When the Ta-V-Ga compound TaV₂Ga in P4/mmm is calculated with PBEsol, the resistivity ρ at 300 K is 27.2 micro-ohm cm. We ran PBEsol on Hf4ZnGa in I422 and found that its resistivity ρ at 300 K is 43.6 micro-ohm cm. When Zr6PdSb in Pm-3 is calculated with r2SCAN, the resistivity ρ at 300 K is 66.0 micro-ohm cm. We ran r2SCAN on zirconium titanium vanadium germanide (ZrTi₂VGe₂) in P4mm and found that its resistivity ρ at 300 K is 51.8 micro-ohm cm. When Sc₄As₃Se in Pm3̄m is calculated with r2SCAN, the resistivity ρ at 300 K is 18.3 micro-ohm cm. We ran PBEsol on Sc3In4Si2 in P-62m and found that its resistivity ρ at 300 K is 74.2 micro-ohm cm. We ran r2SCAN on the Ca-Mg-La compound CaMg₃La₂ in P4/mmm and found that its resistivity ρ at 300 K is 60.5 micro-ohm cm. When the Ca-Cu-Sn compound CaCu₂Sn in R3̄m (keeping the CaPd₂Sn lattice) is calculated with PBEsol, the resistivity ρ at 300 K is 22.2 micro-ohm cm. We ran PBEsol on the Pd-Cd compound PdCd₂ in I4/mcm (remark: doubtful) and found that its resistivity ρ at 300 K is 10.9 micro-ohm cm. We ran PBEsol on the Hf-Rh compound Hf₃Rh in Fm3̄m (keeping the Nb₃Rh lattice) and found that its resistivity ρ at 300 K is 21.2 micro-ohm cm. We ran r2SCAN on the Lu-Ag-Al compound LuAg₂Al in Fm3̄m and found that its resistivity ρ at 300 K is 19.8 micro-ohm cm. When TaWCN in Pm is calculated with PBEsol (remark: doubtful), the resistivity ρ at 300 K is 28.5 micro-ohm cm. We ran PBEsol on the Ta-Ru compound Ta₃Ru in P4/mmm and found that its resistivity ρ at 300 K is 7.9 micro-ohm cm. We ran r2SCAN on lanthanum rhodium aluminum germanide (La₃RhAl₃Ge₂) in P6̄2m and found that its resistivity ρ at 300 K is 66.2 micro-ohm cm. We ran PBEsol on ScTaTi2P2 in I4mm and found that its resistivity ρ at 300 K is 30.7 micro-ohm cm. We ran r2SCAN on the Ba-Zn-In compound BaZnIn₃ in I4mm and found that its resistivity ρ at 300 K is 20.1 micro-ohm cm.